Computed values

At the DFT (r2SCAN) level, Al3Fe11La6 in No. 108 shows a shear modulus of elasticity of 25 GPa and a modulus of elasticity in tension of 66 GPa.
According to DFT (r2SCAN), Pd3Ge4 in No. 166 has a volume of 17.4 Å3/atom.
According to DFT (r2SCAN), ZnCd2Se3 in No. 44 has a mass per unit volume of 5.48 g/cm³, an energy relative to competing phases of 8 meV/atom and a cohesive energy (E_coh) of 2.65 eV per atom.
According to r²SCAN+U, ZnFeF4 in Cmmm has a MFP above which phonons contribute half of κL at 300 K from the Boltzmann transport equation with r²SCAN+U of 13.9 nm and a four-phonon scattering fraction for heat-carrying modes at 300 K from the Boltzmann transport equation with r2SCAN+U of 13.9 %.
According to a thermal average over PBEsol's bands (fitted to HSE06's), ilmenite-type CdGeO3 has a m*h,cond (HSE06 bands) of 2.932 m_0.
According to anisotropic Eliashberg theory in r²SCAN, ScBC in No. 63 has a Tc within anisotropic Migdal-Eliashberg theory at the r2SCAN level of 0.0 K.
According to DFT (r2SCAN), the (101) surface of Hf2Zr2N3 in C2/m has a surface energy γ of 1.74 J/m².
At the r²SCAN with independent particles and HSE06's gap, where absorption reaches 1 per μm level, Sr2DyTaO6 in P21/c (gap: HSE06, wavelength: 470, thickness: 500) (remark: by direct transitions alone, 0.17 eV above the indirect gap) shows a threshold energy hν for an absorption coefficient of 1 per micron of 5.67 eV.
According to hybrid DFT (HSE06), ordered Sc3.5In1.5N in No. 65 (temperature: 750) (remark: without scattering by electrons; metallic, and in good metals electrons carry most of the heat; the lattice part leaves out scattering by electrons, so may be too high) has a largest eigenvalue of the κl tensor at 750 K (HSE06 + BTE) of 3.60 W/(m K), a HSE06-BTE average κ_lat at 750 K with no isotope scattering of 2.96 W/(m K), an a-axis lattice thermal conductivity at 750 K (BTE, HSE06) of 3.43 W/(m K), a κ_lat along the b axis at 750 K from the phonon Boltzmann equation in HSE06 of 1.85 W/(m K) and a BTE-predicted c-direction phonon thermal conductivity κph at 750 K in HSE06 of 3.60 W/(m K).
According to Boltzmann equation in the hybrid HSE06+D3, alpha-SnO in No. 129 (temperature: 300) (remark: without scattering by electrons) has an average κL at 300 K (HSE06, BTE) of 9.46 W/(m K), a lattice thermal conductivity along the least conductive direction at 300 K (BTE, HSE06) of 4.85 W/(m K) and a κL,max/κL,min at 300 K (HSE06, BTE) of 2.43.
At the Boltzmann equation in PET-MAD, on a structure that the potential relaxed and DFT didn't level, Sc2CaTe4 in No. 12 (temperature: 300) shows a relative coherence contribution to the lattice thermal conductivity at 300 K (BTE, machine-learned potential) of 3.83 %, a MLIP-BTE ratio of four-phonon to total scattering for heat-conducting modes at T = 300 K of 7.0 %, a MFP below which phonons contribute 50% of κ_lat at 300 K (ML potential, BTE) of 31.1 nm, a κL along a at 300 K (MLIP, BTE) of 1.80 W/(m K), a phononic thermal conductivity κph parallel to the crystallographic b axis at 300 K from the BTE with a machine learning potential (MLP) of 4.18 W/(m K) and a lattice contribution to the c-axis thermal conductivity at 300 K from Boltzmann transport theory with a machine learning potential (MLP) of 3.05 W/(m K).
According to DFT (r2SCAN), HfTe4 in No. 11 has a magnetic moment per atom of 0.00 μ_B/atom.
At the DFT (r2SCAN) level, Ga4Ti6N in No. 20 shows a shear modulus of elasticity of 75 GPa and a modulus of elasticity in tension of 190 GPa.
According to DFT (r2SCAN), the (001) facet of In5AgSe8 in No. 111 has a surface energy γ of 0.19 J/m².
According to HSE06+D3, TiLu2O5 in No. 63 has a theoretical min. direct gap of 5.00 eV, a mass per unit volume of 7.29 g/cm³ and an energy relative to competing phases of 86 meV/atom.
At the r²SCAN+U with independent particles and r²SCAN+U's gap, at long wavelengths level, V2Ga4O9 in No. 165 shows a long-wavelength birefringence in the independent-particle approximation of 0.064 and an index of refraction n(λ → ∞) at the independent-particle level of 2.13.